## bare tungsten(110), reaction HfCp(NMe2)3 → Hf(C5H5)(NMe2)2* + NMe2* (HfCp(NMe2)3 = (cyclopentadienyl)tris(dimethylamido)hafnium) at a full inhibitor layer of pyridine (bound by pyridine → C5H4N* + ½ H2; 4.7 per nm²), 1.48 nm² cell, gas at 10 Pa
transition-state theory on optB88-vdW//r2SCAN+rVV10 results
remark: not checked against measurements; from a constrained structure, not a true saddle; the final products' energy is unknown; with estimated vibrations
log10 of the net rate per site in s⁻¹, ignoring competing reactions (150 °C): -66.6
log10 of the net rate per site in s⁻¹, ignoring competing reactions (250 °C): -55.2
log10 of the net rate per site in s⁻¹, ignoring competing reactions (350 °C): -47.5

## bare Pt(111), reaction MoO2Cl2 → MoO2Cl* + Cl* at a full inhibitor layer of acetylacetone (enol) (bound by Hacac → C5H7O2* + ½ H2; 2.4 per nm²), 1.67 nm² cell, gas at 10 Pa
transition-state theory on r2SCAN+rVV10 results
remark: not checked against measurements; a higher saddle may lie on the way; an unconfirmed saddle; the inhibitors move aside, over an unknown barrier; the product can fall back, so it assumes a further step that takes 1 s; with estimated vibrations
log10 of the net rate per site in s⁻¹, ignoring competing reactions (250 °C): -4.2
log10 of the net rate per site in s⁻¹, ignoring competing reactions (400 °C): -6.2
log10 of the net rate per site in s⁻¹, ignoring competing reactions (550 °C): -7.4

## amorphous WO₃ with 4.1 OH/nm² (model of the native oxide on W), reaction MoOCl4 → MoOCl3* + Cl*, 1.46 nm² cell, gas at 10 Pa
transition-state theory on ωB97M-V//r2SCAN+rVV10 results
remark: r2SCAN+rVV10 missed its lab check on sticking probabilities; one patch of a glass that a learned potential made; the product can fall back, so it assumes a further step that takes 1 s; with estimated vibrations
log10 of the net rate per site in s⁻¹, ignoring competing reactions (150 °C): -0.4
log10 of the net rate per site in s⁻¹, ignoring competing reactions (250 °C): -3.0
log10 of the net rate per site in s⁻¹, ignoring competing reactions (350 °C): -4.8
log10 of the net rate per site in s⁻¹, ignoring competing reactions (450 °C): -6.1

## bare copper(111), reaction CoCp2 → CoC5H5* + C5H5* (CoCp2 = bis(cyclopentadienyl)cobalt), 0.88 nm² cell, gas at 10 Pa
transition-state theory on r2SCAN+rVV10 results
remark: this method missed its lab check on sticking probabilities; a higher saddle may lie on the way; with estimated vibrations
log10 of the net rate per site in s⁻¹, ignoring competing reactions (150 °C): -5.4
log10 of the net rate per site in s⁻¹, ignoring competing reactions (250 °C): -4.6
log10 of the net rate per site in s⁻¹, ignoring competing reactions (350 °C): -4.0
log10 of the net rate per site in s⁻¹, ignoring competing reactions (450 °C): -3.7

## amorphous Al2O3 with 7.2 OH per nm², reaction CoCp(CO)2 → Co(C5H5)(CO)* + CO (CoCp(CO)2 = dicarbonyl(cyclopentadienyl)cobalt), 1.11 nm² cell, gas at 10 Pa
transition-state theory on rev-vdW-DF2//r2SCAN+rVV10 results
remark: this method missed its lab check on sticking probabilities; includes a surface proton's move; one patch of a glass that a learned potential made; the slab has a lower form; with estimated vibrations
log10 of the net rate per site in s⁻¹, ignoring competing reactions (150 °C): -11.3
log10 of the net rate per site in s⁻¹, ignoring competing reactions (250 °C): -9.2
log10 of the net rate per site in s⁻¹, ignoring competing reactions (350 °C): -7.7
log10 of the net rate per site in s⁻¹, ignoring competing reactions (450 °C): -6.7

## amorphous Si3N4 with 4.3 NH2 and 4.3 NH per nm², reaction N-H* + SiH3(nBu) → N-SiH2(nBu)* + H2 (SiH3(nBu) = butylsilane), 1.16 nm² cell, gas at 10 Pa
transition-state theory on rev-vdW-DF2//r2SCAN+rVV10 results
remark: this method missed its lab check on sticking probabilities; its edge-sharing tetrahedra may be unusually reactive; one patch of a glass that a learned potential made; the slab has a lower form
log10 of the net rate per site in s⁻¹, ignoring competing reactions (150 °C): -11.9
log10 of the net rate per site in s⁻¹, ignoring competing reactions (250 °C): -9.9
log10 of the net rate per site in s⁻¹, ignoring competing reactions (350 °C): -8.6
log10 of the net rate per site in s⁻¹, ignoring competing reactions (450 °C): -7.6

## TiN (100), bare, reaction Mo(MeCp)(CO)2(NO) → Mo(MeCp)(CO)2(NO)* (between the inhibitors; Mo(MeCp)(CO)2(NO) = dicarbonyl(methylcyclopentadienyl)(nitrosyl)molybdenum) at a full inhibitor layer of acetylacetone (enol) (bound by Hacac → C5H7O2* + ½ H2; 3.4 per nm²), less one molecule per cell,, 1.78 nm² cell, gas at 10 Pa
transition-state theory on optB88-vdW//r2SCAN+rVV10 results
remark: not checked against measurements; from a constrained structure, not a true saddle; the top may be a constrained point on the way into the layer; with estimated vibrations
log10 of the net rate per site in s⁻¹, ignoring competing reactions (150 °C): -3.4
log10 of the net rate per site in s⁻¹, ignoring competing reactions (250 °C): -3.4
log10 of the net rate per site in s⁻¹, ignoring competing reactions (350 °C): -4.2

## a-SiO₂ with a surface OH coverage of 4.1 per nm², reaction [C7H17NO2Si]H* + MoCl5 → [C7H17NO2Si]MoCl4* + HCl at a full inhibitor layer of (3-aminopropyl)triethoxysilane (bound by APTES + H* → SiC7H18NO2* + C2H6O; 1.4 per nm²), less one molecule per cell,, 1.45 nm² cell, gas at 10 Pa
transition-state theory on r2SCAN+rVV10 results
remark: not checked against measurements; an unconfirmed saddle; one patch of a glass that a learned potential made; the separated products may be too high; the slab has a lower form; with estimated vibrations
log10 of the net rate per site in s⁻¹, ignoring competing reactions (250 °C): -1.4
log10 of the net rate per site in s⁻¹, ignoring competing reactions (400 °C): -0.9
log10 of the net rate per site in s⁻¹, ignoring competing reactions (550 °C): -0.9

## a-HfO₂ with a surface OH coverage of 6.7 per nm², reaction O-[C4H12NSi]* + Hf(NEtMe)4 → O-Hf(NEtMe)3* + [C4H12NSi]NEtMe (Hf(NEtMe)4 = tetrakis(ethylmethylamido)hafnium) at a full inhibitor layer of bis(dimethylamino)dimethylsilane (bound by SiMe2(NMe2)2 + H* → SiC4H12N* + C2H7N; 1.7 per nm²), less one molecule per cell,, 1.19 nm² cell, gas at 10 Pa
transition-state theory on ωB97M-V//r2SCAN+rVV10 results
remark: not checked against measurements; crowded by its periodic images; from a constrained structure, not a true saddle; one patch of a glass that a learned potential made; with estimated vibrations
log10 of the net rate per site in s⁻¹, ignoring competing reactions (150 °C): -5.5
log10 of the net rate per site in s⁻¹, ignoring competing reactions (250 °C): -4.4
log10 of the net rate per site in s⁻¹, ignoring competing reactions (350 °C): -4.9

## bare ruthenium(0001), reaction HfCpCl3 → C5H4Cl3Hf* + H* (by C-H scission; HfCpCl3 = trichloro(cyclopentadienyl)hafnium) at a full inhibitor layer of aniline (bound by aniline → C6H6N* + ½ H2; 1.9 per nm²), 1.57 nm² cell, gas at 10 Pa
transition-state theory on rev-vdW-DF2//r2SCAN+rVV10 results
remark: not checked against measurements; assumes that the H is carried off; with estimated vibrations
log10 of the net rate per site in s⁻¹, ignoring competing reactions (150 °C): 1.2
log10 of the net rate per site in s⁻¹, ignoring competing reactions (250 °C): 3.4
log10 of the net rate per site in s⁻¹, ignoring competing reactions (350 °C): 4.0

## hydroxylated monoclinic ZrO2(-111), with 4.5 bridging OH per nm², reaction [C4H10O3P]H* + MoCl5 → [C4H10O3P]MoCl4* + HCl at a full inhibitor layer of butylphosphonic acid (bound by BuPO3H2 + OH* → PC4H10O3* + H2O; 4.5 per nm²), less one molecule per cell,, 1.33 nm² cell, gas at 10 Pa
transition-state theory on rev-vdW-DF2//r2SCAN+rVV10 results
remark: not checked against measurements; a chelated product may be lower; an unconfirmed saddle; the reference layer relaxed to a lower form; the separated products may be too high; with estimated vibrations
log10 of the net rate per site in s⁻¹, ignoring competing reactions (250 °C): -3.3
log10 of the net rate per site in s⁻¹, ignoring competing reactions (400 °C): -2.7
log10 of the net rate per site in s⁻¹, ignoring competing reactions (550 °C): -2.3